3R-MoS2, Au_Mo by HSE → closest gold–sulfur distance, charge state +1 2.35 Å, Au off-site displacement, q = +1 0.55 Å, closest gold–sulfur distance, charge state 0 2.35 Å, Au off-site displacement, q = 0 0.51 Å, closest gold–sulfur distance, charge state -1 2.34 Å, Au off-site displacement, q = -1 0.58 Å